Simulation summary

crystal & symmetry & system & theory & remark & result \\
\hline
Y₄SiSbTe₂ & P2/m, #10 & P_Te center (site 2 of 2), 8.33% P & HSE06 & - & DOS near E$_{F}$ (about ±0.4 eV) 0.215 states/eV per atom \\
Ca$_{2}$YAg & No. 99 & - & MGGAC & - & DOS near E$_{F}$ (about ±0.2 eV) 0.935 states/eV per atom; mean magnitude of the group velocity on the Fermi surface 3.110 10⁵ m/s \\
YNi$_{2}$Ge(10$\bar{1}$0) surface & No. 194 & thickness t = 7.0 Å & HSE06 & - & calculated energy gap 0.00 eV \\
Ta$_{5}$Mo$_{2}$ & No. 166 & Zr atom occupying a Ta lattice site (next to 4 Mo and 10 Ta), with 2.5% zirconium & r2SCAN & - & DOS near E$_{F}$ (about ±0.4 eV) 0.903 states/eV per atom \\
Hf$_{2}$RhZn & - & slab cut parallel to the (110) plane, thickness t ≈ 9 Å & r2SCAN & - & DOS near E$_{F}$ (about ±0.2 eV) 0.705 states/eV per atom \\
Y$_{4}$Zr$_{4}$BiSb$_{3}$ & No. 38 & - & r2SCAN & - & ρ 6.974 g/cm³; average nearest-neighbour interatomic distance 3.076 Å; unit-cell parameter a 6.069 Å; lattice constant b 6.069 Å; lattice parameter c 16.74 Å; average distance from Sb to its 9 nearest neighbors 3.110 Å \\
GaAl6P4As3 & R3m & neutral As vacancy (site 1 of 3), 42-atom cell, from the pure elements & LDA & doubtful: it includes the strain energy of another functional's geometry & defect formation energy 4.15 eV \\
Ti$_{2}$Pt$_{3}$Cu$_{3}$(10$\bar{1}$0) surface & No. 155 & thickness t = 4.0 Å & r²SCAN+rVV10 & - & work function Φ 4.42 eV \\